{"formula": "Nb8RhCo2Sb4", "sg": "No. 121", "xc": "PBEsol", "density of states N(E) averaged over approximately E_F ± 0.4 eV [states/eV per atom]": 0.775}
{"formula": "fluorite-type CoSi2", "sg": "No. 225", "xc": "optB88-vdW", "density of states N(E) averaged over approximately E_F ± 0.4 eV [states/eV per atom]": 0.396}
{"formula": "Ba2Mg4GaSn3", "sg": "No. 115", "case": "neutral point defect V_Mg (site 2 of 3), 30-atom cell", "xc": "PBEsol", "density of states N(E) averaged over approximately E_F ± 0.4 eV [states/eV per atom]": 0.454}
{"formula": "Zr15TiCo8", "sg": "No. 44", "xc": "HSE06", "density of states N(E) averaged over approximately E_F ± 0.4 eV [states/eV per atom]": 0.780}
{"formula": "YRhPt2", "sg": "No. 123", "xc": "r2SCAN+SOC", "density of states N(E) averaged over approximately E_F ± 0.4 eV [states/eV per atom]": 0.815}
{"formula": "Pd7GaAs2Te2", "sg": "No. 139", "xc": "r2SCAN-L", "density of states N(E) averaged over approximately E_F ± 0.4 eV [states/eV per atom]": 0.358}
{"formula": "lacunar spinel V4AlS8", "sg": "No. 216", "case": "point defect O_S (3-fold site), 3.12% O", "xc": "PBEsol", "density of states N(E) averaged over approximately E_F ± 0.4 eV [states/eV per atom]": 0.607, "near-E_F spin polarization [%]": 4.33, "net spin magnetic moment per cell [Bohr magnetons]": 2.338, "maximum local spin moment [Bohr magnetons]": 0.245}
{"formula": "ScZr5N6", "sg": "No. 12", "xc": "r2SCAN+D3(BJ)", "density of states N(E) averaged over approximately E_F ± 0.4 eV [states/eV per atom]": 0.294}
{"formula": "L12 TiCo3", "sg": "No. 221", "xc": "r2SCAN+rVV10", "remark": "doubtful", "density of states N(E) averaged over approximately E_F ± 0.4 eV [states/eV per atom]": 0.749, "near-E_F spin polarization [%]": -88.13, "maximum local spin moment [Bohr magnetons]": 1.312}
{"formula": "TiTa2Fe3", "sg": "P4/mmm", "case": "Ru substituting for Fe (14-fold site), 1 in 12", "xc": "PBEsol", "density of states N(E) averaged over approximately E_F ± 0.4 eV [states/eV per atom]": 0.781, "near-E_F spin polarization [%]": 51.59, "net spin magnetic moment per cell [Bohr magnetons]": 6.731, "maximum local spin moment [Bohr magnetons]": 1.113}
{"formula": "B3N2As", "sg": "No. 156", "case": "point defect Ge_As (site 2 of 2), 1 in 8", "xc": "r2SCAN", "density of states N(E) averaged over approximately E_F ± 0.4 eV [states/eV per atom]": 0.074}
{"formula": "VMnFeGa", "sg": "No. 216", "xc": "r2SCAN", "remark": "doubtful", "density of states N(E) averaged over approximately E_F ± 0.4 eV [states/eV per atom]": 0.683, "near-E_F spin polarization [%]": -27.58, "maximum local spin moment [Bohr magnetons]": 3.518}
{"formula": "RuRhPtAl3", "sg": "No. 38", "case": "neutral point defect Rh_Pt, 24-atom cell", "xc": "LAK", "density of states N(E) averaged over approximately E_F ± 0.4 eV [states/eV per atom]": 0.194}
{"formula": "Ca4InSb", "sg": "P4/mmm", "case": "Sn substituting for Sb, 1 in 4", "xc": "HSE06", "density of states N(E) averaged over approximately E_F ± 0.4 eV [states/eV per atom]": 0.358}
{"formula": "W3ZrS6Te2", "sg": "Imm2", "xc": "HSE06+D3(BJ)", "density of states N(E) averaged over approximately E_F ± 0.4 eV [states/eV per atom]": 0.260}
{"formula": "Pd2InO4", "sg": "No. 15", "xc": "AM05", "density of states N(E) averaged over approximately E_F ± 0.4 eV [states/eV per atom]": 0.370}
{"formula": "TaV3Cu2", "sg": "Amm2", "xc": "r2SCAN", "density of states N(E) averaged over approximately E_F ± 0.4 eV [states/eV per atom]": 0.847, "ΔE_mix vs. Fmmm V2Cu and Fmmm Ta2Cu [meV atom⁻¹]": 28.92}
{"formula": "NiGaSn", "sg": "No. 216", "case": "neutral point defect V_Ni, 24-atom cell", "xc": "r2SCAN", "density of states N(E) averaged over approximately E_F ± 0.4 eV [states/eV per atom]": 0.354}
{"formula": "TiNbGaC", "sg": "No. 186", "case": "point defect Al_Ga, 12.5% Al", "xc": "PBEsol", "density of states N(E) averaged over approximately E_F ± 0.4 eV [states/eV per atom]": 0.337}
{"formula": "Ag2CuAl2", "sg": "No. 44", "case": "neutral point defect Ag_Al (next to 2 Ag, 6 Al and 4 Cu), 35-atom cell", "xc": "r2SCAN+SOC", "density of states N(E) averaged over approximately E_F ± 0.4 eV [states/eV per atom]": 0.278}
{"formula": "CuIrCl6", "sg": "No. 12", "case": "neutral point defect V_Ir, 32-atom cell", "xc": "PBEsol", "density of states N(E) averaged over approximately E_F ± 0.4 eV [states/eV per atom]": 1.004, "net spin magnetic moment per cell [Bohr magnetons]": 0.001, "maximum local spin moment [Bohr magnetons]": 0.017}
{"formula": "ZrZnInAl", "sg": "No. 47", "case": "point defect Au_Zn, 1 in 8", "xc": "LDA", "density of states N(E) averaged over approximately E_F ± 0.4 eV [states/eV per atom]": 0.292}
{"formula": "LaSc2Ga2", "sg": "No. 139", "case": "point defect Zr_Sc, 1 in 10", "xc": "optB88-vdW", "density of states N(E) averaged over approximately E_F ± 0.4 eV [states/eV per atom]": 1.034}
{"formula": "MgZnScAs2", "sg": "No. 156", "xc": "SG4", "density of states N(E) averaged over approximately E_F ± 0.4 eV [states/eV per atom]": 0.447}
{"formula": "Mo2GaC MAX phase", "sg": "No. 194", "case": "point defect Br_C, 1 in 8", "xc": "vdW-DF2", "density of states N(E) averaged over approximately E_F ± 0.4 eV [states/eV per atom]": 0.652}
{"formula": "NbRh3Co3Al", "sg": "No. 38", "xc": "SOGGA11", "density of states N(E) averaged over approximately E_F ± 0.4 eV [states/eV per atom]": 1.200}
{"formula": "V5RhSi2", "sg": "No. 115", "case": "neutral point defect Vac_Si, 32-atom cell", "xc": "r2SCAN", "density of states N(E) averaged over approximately E_F ± 0.4 eV [states/eV per atom]": 0.697}
{"formula": "Ba2Au4Zn3Ga", "sg": "No. 115", "case": "neutral point defect H_i, 30-atom cell", "xc": "r2SCAN+SOC", "density of states N(E) averaged over approximately E_F ± 0.4 eV [states/eV per atom]": 0.412}
{"formula": "Mn2Fe3Ni5", "sg": "No. 10", "case": "neutral point defect Mn_Ni (site 3 of 3), 30-atom cell", "xc": "SOGGA11", "remark": "doubtful: the cells may be in different spin or electronic states, so their differences needn't come from the stated change", "density of states N(E) averaged over approximately E_F ± 0.4 eV [states/eV per atom]": 1.217}
{"formula": "Ni6BSi2", "sg": "No. 157", "case": "neutral point defect Ni_Si, 27-atom cell", "xc": "HSE06", "density of states N(E) averaged over approximately E_F ± 0.4 eV [states/eV per atom]": 0.392}
{"formula": "CaPt4Ga6", "sg": "P-6m2", "xc": "r2SCAN", "density of states N(E) averaged over approximately E_F ± 0.4 eV [states/eV per atom]": 0.353}
{"formula": "Sr4Pd6Cu2SnSb7", "sg": "No. 44", "case": "far pair", "xc": "HSE06", "density of states N(E) averaged over approximately E_F ± 0.4 eV [states/eV per atom]": 0.329}